First-principles data

Q: What does DFT-HSE06 give for Ba_Ca in tetragonal calcium disilicide (site fraction 1/10)?
A: The near-Fermi-level density of states (DOS, window half-width ≈ 0.4 eV) is 0.241 states/eV per atom.

Task: estimate the DFT-PBEsol result for V_In (q = 0) (next to 2 N) in In4NAs3 (Amm2, No. 38) (simulation box of 32 atoms).
Answer: near-Fermi-level density of states (DOS, window half-width ≈ 0.4 eV) 0.355 states/eV per atom

Q: What does DFT-r2SCAN give for V_O (q = 0) in Sc3GaO (Pm-3m, No. 221) (simulation box of 40 atoms)?
A: The near-Fermi-level density of states (DOS, window half-width ≈ 0.4 eV) is 0.689 states/eV per atom.

Task: estimate the DFT-PBEsol result for Ta_Ti in TiPt2Cu (I4/mmm, No. 139) (12.5% Ta substitution).
Answer: near-Fermi-level density of states (DOS, window half-width ≈ 0.4 eV) 0.400 states/eV per atom

Q: What does BLYP give for TaIr2Co (Ama2, No. 40)?
A: The near-Fermi-level density of states (DOS, window half-width ≈ 0.4 eV) is 0.677 states/eV per atom.

Q: What does DFT-PBEsol give for Ge_Al (q = 0) (next to 3 Ge and 1 Pt) in Y2PtAl6Ge4 (R-3m, No. 166) (simulation box of 52 atoms)?
A: The near-Fermi-level density of states (DOS, window half-width ≈ 0.4 eV) is 0.276 states/eV per atom.

Task: estimate the DFT-r2SCAN result for V_S (q = 0) (site 4 of 4) in Ti3S4Se2 (P3m1, No. 156) (simulation box of 36 atoms).
Answer: near-Fermi-level density of states (DOS, window half-width ≈ 0.4 eV) 0.440 states/eV per atom

Task: estimate the PBEsol+U result for CrSnO2 (P6_3/mmc, No. 194) (remark: doubtful).
Answer: near-Fermi-level density of states (DOS, window half-width ≈ 0.4 eV) 0.127 states/eV per atom

Task: estimate the GAM result for Ti_Nb (q = 0) in TiNbZn4 (F-43m, No. 216) (simulation box of 24 atoms).
Answer: near-Fermi-level density of states (DOS, window half-width ≈ 0.4 eV) 1.011 states/eV per atom

Task: estimate the DFT-PBEsol result for Co5Ni (Pm, No. 6) (remark: doubtful: it relaxed to a cell whose proportions differ from the given one's by over 8%).
Answer: near-Fermi-level density of states (DOS, window half-width ≈ 0.4 eV) 0.972 states/eV per atom, electron spin polarization in an energy window around E_F -51.26 % and maximum local spin moment 1.611 Bohr magnetons

Task: estimate the r2SCAN+SOC result for Ga substituting for Si (4-fold site) in Sr2Cu4ZnSi3 (C222) (1 in 9).
Answer: near-Fermi-level density of states (DOS, window half-width ≈ 0.4 eV) 0.384 states/eV per atom

Q: What does DFT (LDA) give for Fe_Pt in BaPt2 (Fd-3m, No. 227) (site fraction 1/16)?
A: The near-Fermi-level density of states (DOS, window half-width ≈ 0.4 eV) is 0.570 states/eV per atom, the electron spin polarization in an energy window around E_F is -19.63 %, the cell spin magnetic moment is 2.652 Bohr magnetons and the maximum local spin moment is 2.830 Bohr magnetons.

Task: estimate the r2SCAN+rVV10 result for IrAg2Zn5 (C2/m, No. 12).
Answer: near-Fermi-level density of states (DOS, window half-width ≈ 0.4 eV) 0.278 states/eV per atom

Task: estimate the DFT-PBEsol result for Ga_Ge (next to 1 Ge, 3 Hf and 5 Mo) in Hf2Mo3Ge4 (P2_1/c, No. 14) (site fraction 1/16).
Answer: near-Fermi-level density of states (DOS, window half-width ≈ 0.4 eV) 0.611 states/eV per atom

Q: What does DFT-r2SCAN give for Ti6Al3C2N (P6_322, No. 182)?
A: The near-Fermi-level density of states (DOS, window half-width ≈ 0.4 eV) is 0.390 states/eV per atom and the mixing energy relative to Ti2AlN and Ti2AlC in the P63/mmc structure is -12.36 meV per atom.

Task: estimate the DFT-PBEsol result for Cl_O (4-fold site) in CaCu2O3 (Pmmn, No. 59) (site fraction 1/24).
Answer: near-Fermi-level density of states (DOS, window half-width ≈ 0.4 eV) 0.269 states/eV per atom

Q: What does DFT-r2SCAN give for CePd2Al2 (Cmme, No. 67)?
A: The near-Fermi-level density of states (DOS, window half-width ≈ 0.4 eV) is 0.901 states/eV per atom, the electron spin polarization in an energy window around E_F is 22.26 % and the maximum local spin moment is 0.921 Bohr magnetons.

Q: What does HISS give for V_Mn (q = 0) in Hf2MnCo3 (R-3m, No. 166) (simulation box of 24 atoms)?
A: The near-Fermi-level density of states (DOS, window half-width ≈ 0.4 eV) is 0.411 states/eV per atom, the electron spin polarization in an energy window around E_F is -0.37 %, the cell spin magnetic moment is 20.38 Bohr magnetons and the maximum local spin moment is 3.529 Bohr magnetons.

Task: estimate the DFT-r2SCAN result for Vac_Cs (q = 0) in Cs2NaVI6 (P-3m1, No. 164) (simulation box of 30 atoms).
Answer: near-Fermi-level density of states (DOS, window half-width ≈ 0.4 eV) 0.727 states/eV per atom, electron spin polarization in an energy window around E_F 37.52 %, cell spin magnetic moment 5.027 Bohr magnetons and maximum local spin moment 1.867 Bohr magnetons

Q: What does r2SCAN+D3(BJ) give for TaMoS3Se (Cm, No. 8)?
A: The near-Fermi-level density of states (DOS, window half-width ≈ 0.4 eV) is 0.475 states/eV per atom.

Task: estimate the DFT-r2SCAN result for Bi_Hf (next to 3 C and 3 N) in Hf3Zr2C2N3 (C2/m, No. 12) (site fraction 1/9).
Answer: near-Fermi-level density of states (DOS, window half-width ≈ 0.4 eV) 0.222 states/eV per atom

Task: estimate the DFT-r2SCAN result for Co_Cr in L12 CrPt3 (Pm-3m, No. 221) (site fraction 1/8) (remark: doubtful).
Answer: near-Fermi-level density of states (DOS, window half-width ≈ 0.4 eV) 1.108 states/eV per atom and cell spin magnetic moment 23.73 Bohr magnetons

Q: What does DFT-PBEsol give for TiCo2P2 (I4/mmm, No. 139) (remark: doubtful: it relaxed to a cell whose proportions differ from the given one's by over 8%)?
A: The near-Fermi-level density of states (DOS, window half-width ≈ 0.4 eV) is 0.708 states/eV per atom, the electron spin polarization in an energy window around E_F is 7.38 % and the maximum local spin moment is 0.368 Bohr magnetons.

Task: estimate the HSEsol result for V_Rh (q = 0) (site 1 of 3) in Sc6Rh5Ge (Immm, No. 71) (simulation box of 24 atoms).
Answer: near-Fermi-level density of states (DOS, window half-width ≈ 0.4 eV) 0.378 states/eV per atom

Task: estimate the DFT-r2SCAN result for V_N (q = 0) (next to 6 Ti) in Zr2Ti2CrN5 (R3m, No. 160) (simulation box of 40 atoms).
Answer: near-Fermi-level density of states (DOS, window half-width ≈ 0.4 eV) 0.353 states/eV per atom, electron spin polarization in an energy window around E_F -5.94 %, cell spin magnetic moment 9.027 Bohr magnetons and maximum local spin moment 2.425 Bohr magnetons

Q: What does WC give for V_Fe (q = 0) (next to 6 Fe and 2 Rh) in Fe7Rh (Im-3m, No. 229) (simulation box of 32 atoms)?
A: The near-Fermi-level density of states (DOS, window half-width ≈ 0.4 eV) is 0.974 states/eV per atom, the electron spin polarization in an energy window around E_F is -4.32 %, the cell spin magnetic moment is 71.74 Bohr magnetons and the maximum local spin moment is 2.613 Bohr magnetons.

Q: What does MVS give for Rh_V (q = 0) in VRh3 (P6_3/mmc, No. 194) (simulation box of 24 atoms)?
A: The near-Fermi-level density of states (DOS, window half-width ≈ 0.4 eV) is 0.905 states/eV per atom.

Task: estimate the rVV10 result for V_Nb (q = 0) (next to 1 C and 5 N) in TiNbCN (P4mm, No. 99) (simulation box of 32 atoms).
Answer: near-Fermi-level density of states (DOS, window half-width ≈ 0.4 eV) 0.366 states/eV per atom

Task: estimate the vdW-DF result for Co_Rh in RhCu2 (P-3m1, No. 164) (site fraction 1/9).
Answer: near-Fermi-level density of states (DOS, window half-width ≈ 0.4 eV) 0.752 states/eV per atom, electron spin polarization in an energy window around E_F -13.37 %, cell spin magnetic moment 2.536 Bohr magnetons and maximum local spin moment 1.563 Bohr magnetons

Task: estimate the DFT-PBEsol result for P_S (5-fold site) in CrV2S4 (P-1, No. 2) (site fraction 1/16).
Answer: near-Fermi-level density of states (DOS, window half-width ≈ 0.4 eV) 0.604 states/eV per atom, cell spin magnetic moment 0.018 Bohr magnetons and maximum local spin moment 2.100 Bohr magnetons

Q: What does BEEF-vdW give for TiAs (titanium monoarsenide) (Cmcm, No. 63)?
A: The near-Fermi-level density of states (DOS, window half-width ≈ 0.4 eV) is 0.564 states/eV per atom.

Q: What does DFT-HSE06 give for CdTiAlGa (Pmm2, No. 25)?
A: The near-Fermi-level density of states (DOS, window half-width ≈ 0.4 eV) is 0.269 states/eV per atom.